Calculated properties

| compound | case | functional | remark | result |
|---|---|---|---|---|
| formation of Rh(CH₂CHCH₂)₂* and CH₃CHCH₂* from Rh(CH₂CHCH₂)₃* and H* on the Si-terminated (011) facet of MnP-type RhSi (b < a < c setting) | - | harmonic transition-state theory on optB88-vdW//rev-vdW-DF2 | the same calculation in rev-vdW-DF2 missed its lab check on barriers; the saddle is only one stage's, and another may be higher; the barrier may be too low, as DFT didn't follow the whole path; DFT didn't follow the whole path | log10 of the forward rate constant in site⁻¹ s⁻¹ at 200 °C and unit coverages 2.2; log10 of the forward rate constant in site⁻¹ s⁻¹ at 300 °C and unit coverages 4.2; log10 of the forward rate constant in site⁻¹ s⁻¹ at 400 °C and unit coverages 5.6; log10(k_rev/s⁻¹) at 300 °C, per site at unit coverages -13.3 |
| a free-standing (001) film of 6 cation layers cut from polar orthorhombic (Pca21) ZrO2 | polar axis c, 1×2 cell, with 3 × (OH⁻ added on the positive face and H⁺ added on the negative face) per 53 Å² cell | r2SCAN on r2SCAN+rVV10 geometries | not checked against measurements; includes the effect of the field from its faces' net charge; rough, as the bare film leaves this phase | ΔE_rxn per pair of charges added to the faces (clean-slab reference, H₂O consumed, exothermic if negative) -1.804 eV |